Calculated properties

formula & symmetry & theory & mean electronic relative permittivity & long-wavelength refractive index (mean over directions) & birefringence (extraordinary less ordinary index) \\
\hline
cubic AgF6KRbRh & F-43m, no. 216 & r2SCAN+D3(BJ) & 3.210 & 1.792 & 0.000 \\